Calculated properties

We ran DFT (PBE) on a Ni2Si(110) slab (No. 225) (9.4 Å film) and found that its mean distance to the nearest neighbour is 2.279 Å, its distance between the film's outermost nuclei is 7.640 Å and its shortest distance between two atoms is 2.255 Å.
We ran PBEsol+D3 on As_Se in ordered ZnS0.5Se0.5 (No. 160) (1 in 7) and found that its calculated widest gap near the Fermi level is 1.253 eV and its calculated gap between filled and empty levels is 0.000 eV.
When an AlGaNAs(11-20) slab (No. 156) (7.0 Å film) is calculated with DFT-LDA, the ionization energy is 5.0 eV.
We ran r2SCAN meta-GGA on ordered In0.5Al0.5Sb0.25As0.75 (No. 160) and found that its calculated widest gap near the Fermi level is 0.627 eV and its calculated gap between filled and empty levels is 0.627 eV.
We ran PBE+SOC on a bcc Au(111) slab (13.1 Å film) and found that its work function is 4.8 eV. As measured, Au (fcc, Fm-3m) has a work function of 5.31 eV ((111) face).
When neutral v_P (site 3 of 8) in ordered In0.75Ga0.25P (No. 156) (48-atom cell) is calculated with DFT-LDA (remark: doubtful), the net spin moment of the cell is 0.380 μB and the largest spin moment on one atom is 0.108 μB.
When ordered Sn0.25Si0.25Ge0.5 (No. 160) is calculated with DFT (PBE), the lattice constant a is 4.177 Å, the lattice constant c is 20.50 Å, the density is 4.697 g/cm³, the mean distance to the nearest neighbour is 2.491 Å and the mean distance from Ge to its 4 nearest neighbours is 2.562 Å.
We ran MACE-MPA-0 (machine-learned potential) on Al substituting for Zn in InGaZnO4 (R3m) (1 in 4) and found that its substitution energy is -3.3 eV.
We ran SevenNet-0 (machine-learned potential) on ZrTa2Ga9 (C2/m) and found that its bulk modulus is 107 GPa.
We ran DFT-LDA on MoTiN2 (No. 156) (remark: doubtful: it includes the strain energy of another functional's geometry) and found that its formation energy is -1.4 eV per atom.
We ran MACE-MPA-0 (machine-learned potential) on Cd2Hg3Se2Te3 (Imm2) and found that its lowest optical phonon at the zone centre (negative if imaginary) is 21.76 cm⁻¹.
We ran DFT (PBEsol) on neutral Hf_Zr (next to 3 C and 3 N) in Zr2HfCN2 (No. 156) (24-atom cell) and found that its density of states within about 0.4 eV of the Fermi level is 0.292 states/eV per atom.
When the (010) surface of GeSi2C2Sn (Cm) (7.0 Å film) is calculated with DFT (PBEsol), the ionization energy is 4.7 eV.
When an ordered In0.6Ga0.4P0.4As0.6(11-20) slab (No. 160) (4.1 Å film) is calculated with HSE06 hybrid DFT, the calculated smallest direct gap is 2.559 eV.
When Mg substituting for Al in CuAlTe2 (I-42d) (1 in 8) is calculated with DFT (PBEsol), the lattice constant a is 5.988 Å, the lattice constant c is 12.07 Å, the mean distance from the doped site to its 4 nearest neighbours is 2.746 Å and the change in volume per atom is 0.701 %.
We ran PBE+D3 on LiCuCl2 (P3m1) and found that its electron effective mass is 0.35 electron masses.